- fergusonite LaNbO₄: r2SCAN+rVV10 density 5.94 g/cm³, energy above competing phases -84 meV/atom, cohesive energy 7.20 eV/atom; vs measured: density = 5.906 g/cm³ (monoclinic, powder, X-ray density, XRD unit cell)
- Li₂YBiS₄ in R-3m: PBE density 4.33 g/cm³, energy above competing phases 1 meV/atom, cohesive energy 4.09 eV/atom
- SrSnS₂ in R-3m: r2SCAN density 4.24 g/cm³, cohesive energy 4.12 eV/atom
- LuGeF7 in P212121: r2SCAN density 5.52 g/cm³, energy above competing phases 7 meV/atom, cohesive energy 4.99 eV/atom
- inverse spinel MgGa2O4 in Imma: r2SCAN density 5.35 g/cm³, energy above competing phases 6 meV/atom, cohesive energy 5.07 eV/atom; vs measured: MgGa2O4 (inverse spinel, Fd-3m): density = 5.33 g/cm³
- LiC₂O₂ in C2/m: r2SCAN density 1.91 g/cm³, energy above competing phases 294 meV/atom, cohesive energy 5.62 eV/atom
- Mg₂FeRuB₂ in F222: r2SCAN density 5.05 g/cm³, energy above competing phases 173 meV/atom, cohesive energy 4.53 eV/atom, states at Fermi level 0.23 per eV per atom
- CaMg₂Pd₄ in I4/mmm: r2SCAN density 6.87 g/cm³, energy above competing phases 148 meV/atom, cohesive energy 3.70 eV/atom, states at Fermi level 0.37 per eV per atom
- chalcopyrite CuGaTe₂: r2SCAN+rVV10 density 5.99 g/cm³, energy above competing phases -33 meV/atom, cohesive energy 3.36 eV/atom; vs measured: density = 5.99 g/cm³ (chalcopyrite), cohesive energy = 3.239 eV per atom (heat of atomization)
- Ba2CdH6 in Fm-3m: LDA density 5.23 g/cm³
- Na₄In₂H in Cmmm: r2SCAN density 3.20 g/cm³, energy above competing phases 45 meV/atom, cohesive energy 1.82 eV/atom, states at Fermi level 0.34 per eV per atom
- ThBeSi in P63/mmc: r2SCAN+rVV10 density 7.86 g/cm³, cohesive energy 5.71 eV/atom, states at Fermi level 0.184 per eV per atom
- LuAgSe₂ in R-3m: r2SCAN density 7.83 g/cm³, energy above competing phases 33 meV/atom, cohesive energy 4.39 eV/atom; vs measured: LuAgSe2 (orthorhombic, AgErSe2 type, P212121): density = 7.64 g/cm³ (X-ray density)
- Li₉Hg in P4/mmm: r2SCAN density 2.19 g/cm³, energy above competing phases 26 meV/atom, cohesive energy 1.56 eV/atom, states at Fermi level 0.41 per eV per atom
- BaSnN₂ in R-3m: r2SCAN+rVV10 density 7.49 g/cm³, cohesive energy 4.13 eV/atom
- CsHgScSe₃ in Pnma: r2SCAN+rVV10 density 5.72 g/cm³, energy above competing phases 51 meV/atom, cohesive energy 3.61 eV/atom
- LaSiI in R-3m: r2SCAN+rVV10 density 5.32 g/cm³, energy above competing phases -22 meV/atom, cohesive energy 4.78 eV/atom, states at Fermi level 0.30 per eV per atom
- LiBeN in P4/nmm: r2SCAN density 2.31 g/cm³, energy above competing phases 37 meV/atom, cohesive energy 4.34 eV/atom
- BaCu₂Ga in R-3m: r2SCAN density 6.17 g/cm³, energy above competing phases 5 meV/atom, cohesive energy 3.42 eV/atom, states at Fermi level 0.45 per eV per atom
- RbTi₂SbO₆ in Amm2: LDA density 5.50 g/cm³
- CdSn₄Te₅ in R-3m: r2SCAN+rVV10 density 6.59 g/cm³, cohesive energy 3.08 eV/atom, states at Fermi level 0.012 per eV per atom
- MgZn₃Ti₂O₈ in C2/m: r2SCAN density 4.93 g/cm³, energy above competing phases 4 meV/atom, cohesive energy 5.30 eV/atom
- ScMo2N in P4/nmm: r2SCAN density 7.55 g/cm³, energy above competing phases 162 meV/atom, cohesive energy 5.93 eV/atom, states at Fermi level 0.58 per eV per atom
- PbO in Fm-3m: HSE06 density 10.49 g/cm³, energy above competing phases 298 meV/atom; vs measured: PbO (phase not stated): density = 9.53 g/cm³